DFT results

r²SCAN+rVV10 predicts that Ge0.44Te0.24Se0.18P0.14 glass (remark: a learned potential made the glass) has a mass density of 4.869 g cm⁻³, a Young's modulus of 30.4 GPa, a mean number of nearest neighbours of 3.03, an average bond length d_avg of 2.527 Å and a formation energy of 0.0221 eV/atom. r²SCAN+rVV10 predicts that B0.7Si0.16Al0.14O1.58 glass (remark: a learned potential made the glass) has a mass density of 2.024 g cm⁻³, a Young's modulus of 35.4 GPa, an average coordination number of the cations of 3.34, an average bond length d_avg of 1.482 Å and a formation energy of -2.67 eV/atom. r²SCAN+rVV10 gives silicon aluminum boron oxynitride glass (Si0.64Al0.31B0.05O0.593N0.818) (remark: a learned potential made the glass) a mass density of 2.869 g cm⁻³, a Young's modulus of 178 GPa, an average coordination number of the cations of 4.02, an average bond length d_avg of 1.744 Å and a formation energy of -1.84 eV/atom. r²SCAN+rVV10 gives In0.92Hf0.08Ox glass (remark: a learned potential made the glass) a mass density of 7.158 g cm⁻³, a Young's modulus of 114 GPa, an average coordination number of the cations of 5.64, an average bond length d_avg of 2.155 Å and a formation energy of -1.97 eV/atom.